Calculated properties

atomic Si on ferromagnetic Ni(100) facets, Si at 1.8 at./nm², strongest binding site | rev-vdW-DF2 | vibrational frequency of Si in the fixed host (lowest of three modes): 260 cm⁻¹ | vibrational frequency of Si in the fixed host (middle of three modes): 263 cm⁻¹ | vibrational frequency of Si in the fixed host (highest of three modes): 283 cm⁻¹